First-principles data

PBE run on ordered Zr0.5Ti0.5GeSi in F222 finished: N(E) within ~0.2 eV of EF = 0.367 states/eV per atom